DFT results

Task: estimate the DFT-r2SCAN result for an O atom (bonded to 1 In, 1 Ga and 1 Zn; 2.95 Å from the defect) at an O vacancy holding one H (charge +1; as H on metal; the missing O was bonded to 1 In, 1 Ga and 2 Zn; nearest metals Ga at 1.9 Å, Zn at 2.3 Å, Zn at 2.4 Å, In at 2.5 Å and Zn at 3.2 Å) in InGaZnO4 with an amorphous structure (remark: such values missed their lab check; a learned potential made the glass).
Answer: quadrupole coupling C_Q of ¹⁷O 5.46 MHz and field-gradient asymmetry η 0.24